Relaxed structures from a DFT study of an As vacancy near the interface of Al2O3 on Ga-terminated GaAs(001)

They can include metastable forms and reference structures, such as a clean host or a free molecule. Learned potentials proposed many of the starting structures, and made any amorphous part.

A periodic cell (Al56As47Ga56H2O95, charge -3), relaxed in HSE06:
256
Lattice="11.3358 0 0 0 11.3358 0 -0.0466 0.1965 31.2178" pbc="T T T"
O 1.724 4.096 0.221
Ga 8.642 8.715 0.155
Ga 2.547 8.845 0.245
Ga 8.148 2.765 0.271
Ga 5.787 5.508 0.33
Ga 0.109 11.276 0.325
Ga 5.246 0.49 0.503
Ga 2.838 2.924 0.991
As 9.789 4.319 1.389
As 1.229 7.173 1.475
As 7.037 7.292 1.475
As 4.076 10.077 1.713
As 9.858 10.081 1.734
As 1.31 1.356 1.923
As 6.94 1.484 1.881
As 4.347 4.462 1.96
Ga 8.429 5.775 2.936
Ga 11.187 2.983 3.021
Ga 5.583 8.628 3.031
Ga 2.668 5.868 3.06
Ga 11.254 8.554 3.068
Ga 8.417 0.06 3.225
Ga 2.754 0.031 3.324
Ga 5.669 2.986 3.362
As 9.809 1.587 4.52
As 1.297 4.373 4.457
As 9.811 7.153 4.466
As 4.129 7.253 4.472
As 4.176 1.522 4.63
As 7.102 4.478 4.567
As 1.267 9.945 4.583
As 6.972 9.972 4.555
Ga 5.567 5.842 5.94
Ga 11.235 5.772 5.939
Ga 5.595 0.089 6.039
Ga 11.205 0.109 5.96
Ga 2.704 2.966 5.97
Ga 8.433 2.995 5.992
Ga 2.729 8.603 5.992
Ga 8.411 8.557 5.987
As 4.155 4.394 7.328
As 1.296 1.522 7.361
As 7.004 1.592 7.356
As 9.844 4.384 7.403
As 1.304 7.181 7.379
As 6.942 7.219 7.424
As 4.111 10.02 7.378
As 9.785 10.049 7.387
Ga 2.777 0.17 8.83
Ga 5.489 2.909 8.811
Ga 11.243 2.935 8.818
Ga 2.74 5.765 8.794
Ga 8.383 5.774 8.831
Ga 11.238 8.635 8.821
Ga 8.339 0.162 8.854
Ga 5.513 8.682 8.897
As 9.862 1.506 10.22
As 1.371 4.31 10.176
As 7.004 4.289 10.219
As 4.129 7.159 10.219
As 9.794 7.223 10.233
As 1.39 9.996 10.236
Ga 7.035 10.002 10.226
As 4.355 1.325 10.259
Ga 2.836 2.794 11.477
Ga 11.288 0.072 11.642
Ga 5.61 5.768 11.605
Ga 11.284 5.759 11.552
Ga 8.344 2.774 11.704
Ga 8.374 8.671 11.731
Ga 2.866 8.636 11.76
As 4.524 10.144 12.819
As 6.872 1.213 12.925
As 4.181 4.251 12.917
As 9.901 4.266 12.917
As 1.431 1.478 13.037
As 1.358 7.105 13.04
As 7.01 7.168 13.094
As 9.932 9.962 13.118
Ga 5.586 2.814 14.302
Ga 8.499 5.674 14.275
Ga 3.02 11.378 14.311
Ga 11.305 2.927 14.406
Ga 2.777 5.593 14.367
Ga 8.418 11.373 14.432
Ga 0.042 8.572 14.505
Ga 5.553 8.658 14.475
As 7.001 4.339 15.603
As 4.134 7.051 15.745
As 9.911 1.448 15.805
As 9.848 7.04 15.797
As 1.69 9.925 15.781
As 4.13 1.602 15.949
As 1.368 4.28 15.952
As 7.114 9.947 16.049
Ga 0.279 0.144 16.949
Ga 8.211 2.78 16.912
Ga 5.707 5.793 17.064
Ga 5.771 0.32 17.201
Ga 0.134 5.957 17.269
Ga 8.271 8.076 17.32
Ga 2.803 8.27 17.376
Ga 2.393 2.667 17.56
O 6.947 1.71 17.94
O 6.694 7.223 17.927
O 1.015 7.597 17.891
O 1.286 1.232 18.195
H 5.013 4.862 18.154
O 11.136 10.425 18.416
O 8.626 3.638 18.485
O 4.229 8.332 18.666
O 4.731 11.08 18.667
O 9.565 8.034 18.807
Al 11.286 8.72 18.781
O 11.188 5.055 18.887
O 2.778 3.776 19.078
O 2.122 9.987 19.435
Al 7.491 2.419 19.522
Al 5.924 7.701 19.531
Al 1.051 11.349 19.574
Al 9.927 3.88 19.7
Al 3.775 9.635 19.793
Al 1.277 4.712 20.017
Al 5.23 0.567 20.075
Al 4.371 3.763 20.086
O 6.298 3.75 20.113
O 6.919 0.673 20.346
O 5.201 6.221 20.347
O 1.974 6.45 20.312
O 7.488 6.98 20.333
O 9.066 2.305 20.371
O 0.271 3.153 20.351
Al 9.025 7.711 20.512
O 6.119 9.282 20.509
O 4.37 2.03 20.635
O 0.011 8.527 20.585
Al 7.039 5.326 20.768
O 10.892 11.293 20.785
O 8.968 4.925 20.865
O 1.829 0.93 21.046
Al 3.6 6.586 21.026
O 8.81 9.38 21.09
O 3.784 8.38 21.201
Al 7.385 10.465 21.236
O 4.25 10.884 21.202
O 3.418 4.632 21.321
Al 9.731 1.128 21.376
Al 0.663 7.033 21.399
O 0.28 5.282 21.607
Al 10.47 9.779 21.566
Al 0.892 2.261 21.695
Al 3.402 1.054 21.78
O 9.906 7.154 22.068
Al 5.027 9.26 22.197
O 8.575 0.24 22.26
Al 9.949 5.29 22.357
O 6.75 5.246 22.538
O 10.763 1.856 22.64
O 2.131 2.841 22.829
O 3.575 6.504 22.946
O 6.486 10.32 22.864
O 1.092 7.669 23.007
Al 3.069 4.492 23.053
O 6.026 7.884 23.073
O 6.68 2.138 23.274
O 9.017 3.881 23.326
O 10.789 9.698 23.309
O 3.99 0.876 23.444
Al 5.414 6.193 23.368
Al 7.225 3.833 23.503
O 3.728 9.414 23.603
O 4.685 4.35 23.713
Al 7.656 0.363 23.765
Al 10.674 7.624 23.792
Al 2.694 7.905 23.753
Al 9.834 2.487 24.006
O 10.647 5.834 24.002
Al 7.119 8.896 24.096
O 1.502 0.724 24.259
Al 5.333 1.663 24.275
Al 0.388 10.705 24.457
Al 3.086 10.908 24.451
Al 1.542 2.621 24.599
O 2.058 4.478 24.568
O 8.245 10.21 24.59
O 8.774 7.829 24.692
O 8.763 1.415 24.846
O 11.161 3.112 24.961
O 1.763 9.744 25.025
O 5.324 6.299 25.123
O 6.415 0.52 25.206
O 6.861 4.242 25.171
Al 10.885 4.835 25.381
Al 5.058 4.466 25.486
O 2.345 7.218 25.457
O 11.034 8.185 25.544
Al 9.496 9.392 25.485
O 4.713 2.652 25.569
O 6.116 8.983 25.649
O 10.615 10.794 25.81
O 3.986 11.412 25.93
Al 2.258 5.496 26.01
Al 1.344 8.494 26.201
O 9.413 5.161 26.323
Al 7.793 1.168 26.412
O 2.026 2.319 26.363
Al 5.873 7.362 26.368
Al 5.647 10.557 26.378
Al 8.976 7.129 26.492
Al 3.695 1.736 26.607
Al 7.64 4.596 26.729
O 3.751 4.894 26.663
O 0.635 5.263 26.723
O 7.361 6.538 26.848
O 7.916 2.794 27.039
O 8.9 8.938 27.089
Al 10.531 11.098 27.539
O 6.691 0.176 27.603
O 4.615 7.273 27.597
O 2.074 9.04 27.738
O 9.081 0.71 27.787
Al 0.852 2.318 27.756
O 6.03 4.559 27.758
O 4.815 9.873 27.851
O 0.687 0.576 28.005
O 10.666 3.185 27.98
O 9.96 6.944 27.981
Al 10.407 5.203 28.074
O 4.331 1.688 28.225
Al 4.484 5.577 28.265
Al 9.01 2.663 28.419
Al 3.725 8.571 28.385
O 11.004 9.723 28.508
O 8.594 4.54 28.694
Al 9.654 8.57 28.763
Al 4.798 11.332 28.792
Al 1.406 10.369 28.921
O 1.854 2.866 29.093
O 2.995 5.434 29.095
Al 7.679 11.477 29.215
Al 6.921 4.868 29.264
O 2.995 11.316 29.284
Al 3.11 1.739 29.537
O 0.077 5.359 29.57
O 5.651 6.024 29.721
O 8.409 9.865 29.695
Al 1.695 4.603 29.777
O 8.278 1.867 29.865
O 3.478 8.527 30.055
O 5.995 11.472 30.079
H 10.769 0.974 30.384
O 9.761 7.744 30.451
O 1.156 10.169 30.698
O 6.895 4.236 30.892
O 3.916 1.986 31.05
Ga 10.838 6.275 31.143

A periodic cell (Al56As47Ga56H2O95, net moment 1 μB), relaxed in HSE06:
256
Lattice="11.3358 0 0 0 11.3358 0 -0.0466 0.1965 31.2178" pbc="T T T"
O 1.73 4.094 0.235
Ga 8.647 8.696 0.161
Ga 2.546 8.828 0.241
Ga 8.138 2.742 0.266
Ga 5.781 5.498 0.329
Ga 0.106 11.256 0.327
Ga 5.228 0.47 0.502
Ga 2.837 2.907 0.989
As 9.78 4.297 1.409
As 1.226 7.161 1.49
As 7.039 7.269 1.498
As 4.05 10.066 1.741
As 9.865 10.058 1.753
As 1.302 1.343 1.934
As 6.93 1.465 1.887
As 4.348 4.446 1.968
Ga 11.182 2.967 3.019
Ga 8.423 5.745 2.951
Ga 2.667 5.85 3.047
Ga 5.581 8.615 3.017
Ga 11.259 8.538 3.082
Ga 8.411 0.04 3.212
Ga 2.715 11.35 3.349
Ga 5.671 2.974 3.358
As 9.803 1.555 4.535
As 1.295 4.359 4.462
As 9.806 7.143 4.484
As 4.131 7.24 4.474
As 4.171 1.508 4.633
As 7.104 4.436 4.617
As 6.97 9.956 4.557
As 1.236 9.934 4.658
Ga 2.7 2.95 5.945
Ga 5.562 5.841 5.928
Ga 11.237 5.759 5.919
Ga 5.594 0.079 6.009
Ga 11.13 0.089 6.023
Ga 8.443 2.929 6.021
Ga 2.759 8.584 6
Ga 8.411 8.552 5.978
As 4.147 4.391 7.316
As 1.301 1.499 7.361
As 7.006 1.496 7.422
As 9.86 4.352 7.396
As 1.305 7.177 7.373
As 6.959 7.221 7.434
As 4.184 9.998 7.411
As 9.655 10.047 7.51
Ga 5.548 2.955 8.73
Ga 2.759 0.103 8.767
Ga 11.238 2.898 8.795
Ga 8.377 5.732 8.772
Ga 2.755 5.777 8.766
Ga 11.252 8.662 8.768
Ga 5.64 8.717 8.954
Ga 8.115 11.379 9.129
As 1.391 4.291 10.143
As 9.868 7.151 10.137
As 4.26 1.449 10.154
As 9.837 1.465 10.221
As 7.016 4.295 10.211
As 4.169 7.182 10.201
As 1.384 10 10.225
Ga 6.034 11.257 11.124
Ga -0.011 0.113 11.617
Ga 2.81 2.869 11.559
Ga 0.019 5.743 11.551
Ga 5.603 5.758 11.567
Ga 8.441 2.86 11.654
Ga 2.832 8.604 11.685
Ga 8.668 8.378 11.821
As 4.449 10.083 12.848
As 4.174 4.327 12.942
As 9.938 4.317 12.923
As 7.003 1.374 12.997
As 1.422 1.516 13.043
As 1.369 7.132 13.041
As 6.963 7.221 13.042
As 9.935 10.006 13.069
Ga 3.016 0.142 14.331
Ga 5.531 2.889 14.337
Ga 8.532 5.745 14.251
Ga -0.014 2.976 14.433
Ga 2.813 5.696 14.436
Ga 0.033 8.575 14.514
Ga 5.549 8.663 14.549
Ga 8.434 11.331 14.477
As 7.016 4.408 15.543
As 1.678 9.978 15.732
As 9.911 1.478 15.781
As 9.863 7.052 15.825
As 4.04 7.211 15.86
As 4.162 1.631 15.956
As 1.395 4.317 15.952
As 7.11 9.955 16.067
Ga 0.292 0.19 16.942
Ga 8.26 2.88 16.884
Ga 5.652 5.827 17.008
Ga 5.845 0.397 17.22
Ga 0.194 5.977 17.323
Ga 8.224 8.033 17.337
Ga 2.417 2.721 17.591
Ga 2.675 8.59 17.672
O 7.029 1.773 17.878
O 6.688 7.16 17.939
O 0.933 7.686 17.892
H 5.045 4.771 18.005
O 1.333 1.235 18.17
O 8.729 3.687 18.449
O 11.218 10.407 18.394
O 4.333 8.388 18.636
O 4.821 11.229 18.684
O 9.447 8.022 18.85
Al 11.131 8.706 18.8
O 11.273 5.08 18.919
O 2.858 3.876 18.994
O 2.351 9.983 19.203
Al 7.563 2.437 19.491
Al 5.83 7.609 19.53
Al 1.147 11.29 19.538
Al 10.042 3.877 19.68
Al 4.051 9.744 19.783
Al 5.229 0.783 20.106
O 6.397 3.777 20.068
Al 4.396 4.038 20.085
Al 1.393 4.749 20.128
O 4.934 6.05 20.216
O 6.938 0.752 20.314
O 9.146 2.307 20.309
O 0.356 3.169 20.345
O 1.895 6.589 20.287
O 7.357 6.908 20.39
O 6.083 9.302 20.434
Al 8.894 7.694 20.568
O -0.003 8.595 20.577
O 4.368 2.223 20.691
Al 7.234 5.199 20.804
O 10.906 11.277 20.756
O 9.049 4.913 20.855
O 1.868 0.881 20.994
Al 3.481 6.688 21.038
O 8.751 9.373 21.099
O 3.852 8.438 21.154
Al 7.342 10.499 21.204
O 4.296 11.012 21.176
Al 9.745 1.118 21.346
O 3.093 4.646 21.274
Al 0.582 7.07 21.406
O 0.308 5.293 21.645
Al 10.42 9.797 21.58
Al 0.906 2.2 21.663
Al 3.401 1.175 21.814
O 9.898 7.142 22.038
O 8.573 0.243 22.227
Al 5.032 9.264 22.246
Al 9.993 5.266 22.386
O 6.756 5.201 22.52
O 10.773 1.841 22.612
O 2.166 2.736 22.815
O 6.48 10.321 22.84
O 3.552 6.552 22.909
Al 2.987 4.472 23.032
O 1.057 7.681 23.012
O 6.044 7.869 23.043
O 6.673 2.108 23.273
O 9.02 3.854 23.309
Al 5.393 6.182 23.332
O 10.759 9.688 23.315
O 3.991 0.847 23.454
Al 7.229 3.795 23.512
O 4.633 4.376 23.625
O 3.725 9.402 23.594
Al 7.664 0.345 23.757
Al 10.657 7.624 23.82
Al 2.652 7.916 23.789
Al 9.839 2.454 23.991
O 10.629 5.828 24.019
Al 7.136 8.861 24.098
O 1.49 0.681 24.272
Al 5.336 1.612 24.284
Al 3.082 10.892 24.45
Al 0.381 10.66 24.473
Al 1.533 2.568 24.606
O 2.027 4.435 24.551
O 8.248 10.187 24.57
O 8.771 7.809 24.688
O 8.763 1.393 24.837
O 11.154 3.085 24.948
O 1.768 9.686 25.008
O 5.299 6.286 25.084
O 6.425 0.491 25.214
O 6.816 4.216 25.159
Al 5.008 4.455 25.415
Al 10.859 4.803 25.391
O 4.674 2.645 25.519
O 2.319 7.18 25.464
Al 9.482 9.377 25.506
O 11.022 8.177 25.56
O 6.11 8.957 25.632
O 10.609 10.771 25.826
O 3.988 11.395 25.929
Al 2.235 5.457 26.008
Al 1.334 8.464 26.223
O 9.385 5.132 26.326
Al 5.847 7.334 26.348
Al 7.789 1.146 26.418
O 2.016 2.294 26.37
Al 5.644 10.525 26.381
Al 8.952 7.096 26.502
Al 3.693 1.725 26.6
O 3.745 4.868 26.637
Al 7.6 4.569 26.721
O 0.616 5.228 26.725
O 7.332 6.505 26.825
O 7.907 2.776 27.036
O 8.875 8.907 27.098
O 4.602 7.241 27.588
Al 10.526 11.083 27.556
O 6.677 11.489 27.615
O 9.069 0.688 27.797
Al 0.846 2.298 27.768
O 6.027 4.53 27.784
O 2.071 9.018 27.751
O 4.812 9.843 27.851
O 0.683 0.556 28.024
O 10.657 3.162 27.987
O 9.939 6.913 27.991
Al 10.386 5.17 28.09
O 4.329 1.67 28.218
Al 4.483 5.543 28.254
Al 8.997 2.647 28.422
Al 3.726 8.541 28.393
O 10.994 9.699 28.517
O 8.595 4.513 28.721
Al 9.647 8.543 28.766
Al 4.802 11.311 28.783
Al 1.405 10.351 28.923
O 1.845 2.841 29.11
O 2.994 5.398 29.084
Al 7.67 11.455 29.223
Al 6.922 4.854 29.278
O 3 11.293 29.292
Al 3.112 1.718 29.532
O 0.071 5.338 29.584
O 5.649 6.014 29.732
O 8.404 9.844 29.715
Al 1.693 4.581 29.781
O 8.27 1.848 29.876
O 3.484 8.497 30.069
O 5.981 11.451 30.092
H 10.749 0.967 30.41
O 9.76 7.721 30.467
O 1.155 10.153 30.708
O 6.896 4.23 30.916
O 3.904 1.967 31.059
Ga 10.834 6.254 31.144

A periodic cell (Al56As47Ga56H2O95, charge -2, net moment 1 μB), relaxed in HSE06:
256
Lattice="11.3358 0 0 0 11.3358 0 -0.0466 0.1965 31.2178" pbc="T T T"
O 1.731 4.104 0.222
Ga 8.638 8.708 0.164
Ga 2.539 8.839 0.248
Ga 8.138 2.757 0.279
Ga 5.777 5.509 0.339
Ga 0.103 11.272 0.333
Ga 5.231 0.485 0.508
Ga 2.833 2.92 0.991
As 9.777 4.313 1.411
As 1.217 7.173 1.493
As 7.031 7.286 1.495
As 4.057 10.074 1.731
As 9.851 10.077 1.746
As 1.302 1.356 1.933
As 6.925 1.484 1.895
As 4.339 4.457 1.971
Ga 11.179 2.977 3.033
Ga 8.416 5.767 2.962
Ga 5.573 8.624 3.039
Ga 2.661 5.862 3.067
Ga 11.24 8.553 3.088
Ga 8.405 0.057 3.231
Ga 2.729 0.027 3.345
Ga 5.662 2.993 3.38
As 9.797 1.58 4.538
As 1.287 4.371 4.471
As 4.12 7.248 4.488
As 9.791 7.159 4.494
As 4.171 1.514 4.642
As 7.09 4.476 4.617
As 1.236 9.948 4.625
As 6.963 9.969 4.566
Ga 11.221 5.769 5.942
Ga 5.588 0.082 6.048
Ga 11.159 0.107 6.01
Ga 2.699 2.959 5.966
Ga 8.427 2.971 6.023
Ga 5.558 5.866 5.982
Ga 2.722 8.595 6.001
Ga 8.389 8.565 6.016
As 4.151 4.379 7.339
As 1.293 1.52 7.373
As 7.016 1.536 7.406
As 9.835 4.384 7.418
As 1.292 7.176 7.386
As 4.122 10.002 7.394
As 6.918 7.268 7.491
As 9.717 10.058 7.467
Ga 2.771 0.145 8.811
Ga 5.52 2.908 8.794
Ga 11.241 2.935 8.816
Ga 2.726 5.748 8.783
Ga 8.367 5.781 8.828
Ga 11.231 8.643 8.814
Ga 8.275 0.119 9.044
Ga 5.5 8.728 9.018
As 4.365 1.316 10.229
As 9.879 1.515 10.248
As 1.373 4.302 10.18
As 7.006 4.291 10.226
As 4.105 7.13 10.224
As 9.774 7.244 10.218
As 1.386 9.995 10.236
Ga 6.504 10.406 10.601
Ga 2.856 2.806 11.515
Ga 11.313 0.087 11.648
Ga 5.599 5.76 11.6
Ga 11.287 5.777 11.559
Ga 8.371 2.803 11.704
Ga 2.838 8.609 11.736
Ga 8.36 8.708 11.682
As 4.517 10.081 12.813
As 6.915 1.231 12.917
As 4.181 4.28 12.943
As 9.912 4.291 12.921
As 1.444 1.494 13.04
As 1.35 7.115 13.054
As 6.982 7.21 13.061
As 9.917 9.985 13.089
Ga 8.521 5.734 14.249
Ga 3.052 0.091 14.303
Ga 5.592 2.825 14.292
Ga -0.017 2.951 14.411
Ga 2.798 5.648 14.413
Ga 8.428 11.371 14.444
Ga 0.019 8.576 14.505
Ga 5.524 8.627 14.523
As 7.014 4.38 15.55
As 1.684 9.962 15.736
As 9.92 1.468 15.794
As 9.853 7.045 15.827
As 4.168 1.619 15.943
As 1.379 4.295 15.948
As 4.048 7.136 15.859
As 7.11 9.944 16.046
Ga 0.301 0.179 16.94
Ga 8.258 2.856 16.883
Ga 5.671 5.782 17.026
Ga 5.838 0.37 17.196
Ga 0.176 5.961 17.306
Ga 8.217 8.048 17.32
Ga 2.426 2.706 17.564
Ga 2.709 8.495 17.572
O 7.017 1.757 17.901
O 0.947 7.657 17.896
O 6.693 7.145 17.95
H 5.069 4.745 18.073
O 1.331 1.236 18.183
O 11.204 10.411 18.406
O 8.72 3.671 18.463
O 4.322 8.372 18.649
O 4.819 11.187 18.679
O 9.464 8.026 18.849
Al 11.158 8.704 18.785
O 11.268 5.071 18.924
O 2.841 3.866 18.998
O 2.316 9.99 19.245
Al 7.568 2.439 19.489
Al 5.844 7.614 19.522
Al 1.143 11.297 19.534
Al 10.038 3.873 19.681
Al 3.995 9.733 19.765
Al 5.245 0.753 20.078
O 6.404 3.773 20.093
Al 4.404 4.023 20.056
Al 1.397 4.735 20.103
O 4.967 6.067 20.237
O 6.947 0.734 20.327
O 9.141 2.31 20.333
O 1.907 6.572 20.285
O 0.349 3.165 20.36
O 7.378 6.915 20.396
O 6.097 9.284 20.468
Al 8.914 7.702 20.552
O 0.005 8.585 20.576
O 4.38 2.198 20.66
Al 7.233 5.209 20.804
O 10.913 11.283 20.772
O 9.052 4.913 20.865
O 1.87 0.887 21.014
Al 3.495 6.685 21.026
O 8.765 9.375 21.109
O 3.831 8.439 21.164
Al 7.353 10.493 21.209
O 4.309 10.995 21.175
O 3.127 4.641 21.269
Al 9.75 1.119 21.357
Al 0.599 7.065 21.396
Al 10.438 9.792 21.57
Al 0.911 2.206 21.676
O 0.321 5.294 21.652
Al 3.424 1.154 21.784
O 9.905 7.146 22.043
O 8.578 0.247 22.242
Al 5.037 9.275 22.215
Al 10.002 5.275 22.381
O 6.764 5.215 22.529
O 10.777 1.841 22.629
O 2.152 2.769 22.83
O 3.555 6.549 22.908
O 6.486 10.327 22.851
Al 2.989 4.485 23.025
O 1.066 7.688 23.006
O 6.039 7.879 23.047
O 6.678 2.123 23.276
O 9.026 3.866 23.322
Al 5.396 6.191 23.324
O 10.762 9.692 23.314
O 3.991 0.865 23.443
Al 7.235 3.809 23.514
O 4.635 4.38 23.628
O 3.73 9.416 23.59
Al 7.663 0.355 23.759
Al 10.664 7.633 23.807
Al 2.665 7.924 23.769
Al 9.842 2.464 23.997
O 10.634 5.839 24.021
Al 7.127 8.882 24.091
O 1.493 0.698 24.273
Al 5.334 1.631 24.276
Al 3.083 10.906 24.438
Al 0.382 10.678 24.464
Al 1.534 2.59 24.603
O 2.031 4.458 24.555
O 8.244 10.202 24.582
O 8.77 7.822 24.686
O 8.762 1.405 24.843
O 11.154 3.099 24.958
O 1.767 9.707 25.002
O 5.3 6.296 25.08
O 6.419 0.508 25.212
O 6.818 4.227 25.162
Al 5.008 4.467 25.411
Al 10.863 4.818 25.392
O 4.674 2.656 25.521
O 2.328 7.199 25.457
Al 9.486 9.386 25.496
O 11.026 8.186 25.553
O 6.106 8.972 25.632
O 10.612 10.782 25.82
O 3.985 11.408 25.922
Al 2.239 5.478 26.007
Al 1.337 8.48 26.209
O 9.385 5.145 26.326
Al 5.847 7.347 26.341
Al 7.789 1.158 26.417
O 2.016 2.31 26.367
Al 5.641 10.542 26.377
Al 8.952 7.112 26.496
Al 3.69 1.736 26.596
O 3.749 4.885 26.635
Al 7.6 4.582 26.725
O 0.619 5.247 26.724
O 7.332 6.521 26.821
O 7.905 2.788 27.037
O 8.879 8.923 27.092
Al 10.524 11.092 27.549
O 4.604 7.258 27.585
O 6.676 11.503 27.61
O 2.069 9.035 27.738
O 9.069 0.7 27.79
Al 0.842 2.31 27.763
O 6.027 4.545 27.785
O 4.808 9.86 27.848
O 0.679 0.568 28.015
O 10.654 3.175 27.985
O 9.935 6.929 27.986
Al 10.382 5.188 28.09
O 4.327 1.685 28.214
Al 4.484 5.56 28.254
Al 8.995 2.659 28.425
Al 3.721 8.557 28.387
O 10.994 9.711 28.512
O 8.591 4.528 28.716
Al 9.642 8.559 28.768
Al 4.799 11.327 28.783
Al 1.403 10.363 28.924
O 1.845 2.857 29.098
O 2.985 5.417 29.069
Al 7.668 11.469 29.223
Al 6.917 4.865 29.283
O 2.995 11.309 29.281
Al 3.108 1.733 29.531
O 0.067 5.353 29.579
O 5.641 6.022 29.733
O 8.4 9.856 29.704
Al 1.689 4.598 29.773
O 8.267 1.86 29.872
O 3.464 8.515 30.057
O 5.982 11.466 30.087
H 10.757 0.975 30.399
O 9.754 7.735 30.461
O 1.152 10.168 30.704
O 6.89 4.238 30.913
O 3.905 1.981 31.051
Ga 10.832 6.266 31.152
